Q: What does HISS give for a defect pair of S on a lattice site and Se on a lattice site in silicon (overall spin moment 1 μB when the defect charge is +1, 0 μB when it is 0) (remark: depends on the cell's size; from an extrapolated curve; such barriers missed their lab check, and real ones can be far lower)?
A: The height of the crossing point above the initial-state minimum in the configuration coordinate diagram, electron capture at q = +1 is 0.28 eV.

Q: What does HISS give for a defect pair of S on the O site and Zr on the Si site in alpha-quartz silicon dioxide (overall spin moment 1 μB when the defect charge is -1, 0 μB when it is -2) (remark: it has rearranged away from the named sites; a lower electronic state was found; one vibration describes it poorly; such barriers missed their lab check, and real ones can be far lower)?
A: The height of the crossing point above the initial-state minimum in the configuration coordinate diagram, electron capture at q = -1 is 0.67 eV and the ΔE_b for e⁻ capture (Marcus), initial charge state -1 is 0.25 eV.

Q: What does r2SCAN give for a defect pair of N on the O site and N on the O site in m-hafnia (3-fold Hf-coordinated O site (mean distance 2.08 Å) and 3-fold Hf-coordinated O site (mean distance 2.08 Å), total magnetic moment 1 μB for q = +1 and 0 μB for q = 0) (remark: it has rearranged away from the named sites; one charge is never the lowest (negative U); such barriers missed their lab check, and real ones can be far lower)?
A: The height of the crossing point above the initial-state minimum in the configuration coordinate diagram, electron capture at q = +1 is 0.78 eV and the ΔE_b for e⁻ capture (Marcus), initial charge state +1 is 0.24 eV.

Task: estimate the HISS result for Re on the Al site in aluminum nitride (overall spin moment 1 μB when the defect charge is +3, 2 μB when it is +2) (remark: such barriers missed their lab check, and real ones can be far lower).
Answer: classical thermal barrier for hole capture from the 1D configuration-coordinate model, starting charge state +2 0.00 eV and E_b (Marcus), hole capture, q = +2 0.00 eV

Task: estimate the HSE06 result for a defect pair of Ge on a lattice site and Mg on a lattice site in carbon (Fd-3m) (overall spin moment 1 μB when the defect charge is +1, 0 μB when it is 0) (remark: it has rearranged away from the named sites; from an extrapolated curve; such barriers missed their lab check, and real ones can be far lower).
Answer: classical thermal barrier for hole capture from the 1D configuration-coordinate model, starting charge state 0 0.50 eV

Task: estimate the HISS result for Sb on the Hf site in ordered Hf0.5Zr0.5O2 (Pc) (overall spin moment 0 μB when the defect charge is +1, 1 μB when it is 0) (remark: one charge is never the lowest (negative U); the host also self-traps holes; such barriers missed their lab check, and real ones can be far lower).
Answer: classical thermal barrier for hole capture from the 1D configuration-coordinate model, starting charge state 0 1.84 eV and E_b (Marcus), hole capture, q = 0 0.98 eV

Task: estimate the HSE06 result for an interstitial Pt atom in α-aluminum oxide (overall spin moment 1 μB when the defect charge is +3, 0 μB when it is +2) (remark: the same atoms are lower as another defect; from an extrapolated curve; such barriers missed their lab check, and real ones can be far lower).
Answer: height of the crossing point above the initial-state minimum in the configuration coordinate diagram, electron capture at q = +3 1.61 eV

Q: What does r2SCAN give for a defect pair of a C-on-Si antisite defect and Cl on the C site in 4H-silicon carbide (hk configuration, C(h) and Si(k) sites, total magnetic moment 0 μ_B for q = +1 and 1 μ_B for q = 0) (remark: depends on the cell's size; such barriers missed their lab check, and real ones can be far lower)?
A: The classical thermal barrier for hole capture from the 1D configuration-coordinate model, starting charge state 0 is 2.23 eV.

Task: estimate the HISS result for a defect pair of Li on the Ga site and Zn on the Ga site in gallium(III) nitride (spin state with total moment 1 μB for defect charge 0 and 2 μB for defect charge -1, metastable form of the defect at charge -1) (remark: such barriers missed their lab check, and real ones can be far lower).
Answer: height of the crossing point above the initial-state minimum in the configuration coordinate diagram, electron capture at q = 0 0.03 eV, ΔE_b for e⁻ capture (Marcus), initial charge state 0 0.03 eV and E_b (Marcus), hole capture, q = -1 1.09 eV

Q: What does DD-r2SCAN give for As on the Zr site in m-zirconium dioxide (overall spin moment 1 μB when the defect charge is -2, 0 μB when it is -3) (remark: one charge is never the lowest (negative U); the same atoms are lower as another defect; a lower electronic state was found; such barriers missed their lab check, and real ones can be far lower)?
A: The height of the crossing point above the initial-state minimum in the configuration coordinate diagram, electron capture at q = -2 is 0.06 eV and the ΔE_b for e⁻ capture (Marcus), initial charge state -2 is 0.05 eV.

Task: estimate the r2SCAN result for Tc on the Zn site in zinc(II) oxide (overall spin moment 2 μB when the defect charge is +3, 1 μB when it is +2) (remark: the spin is unsure; from an extrapolated curve; such barriers missed their lab check, and real ones can be far lower).
Answer: height of the crossing point above the initial-state minimum in the configuration coordinate diagram, electron capture at q = +3 0.00 eV, ΔE_b for e⁻ capture (Marcus), initial charge state +3 0.00 eV and E_b (Marcus), hole capture, q = +2 0.00 eV

Q: What does DD-r2SCAN give for C on Si's site in β-Si3N4 (P63/m) (net spin 1 μB at charge -3 and 0 μB at charge -4) (remark: one charge is never the lowest (negative U); it has rearranged away from the named sites; the same atoms are lower as another defect; an unsure charge correction; the carrier changes its orbital on the way; such barriers missed their lab check, and real ones can be far lower)?
A: The height of the crossing point above the initial-state minimum in the configuration coordinate diagram, electron capture at q = -3 is 0.51 eV, the ΔE_b for e⁻ capture (Marcus), initial charge state -3 is 0.16 eV and the E_b (Marcus), hole capture, q = -4 is 1.79 eV.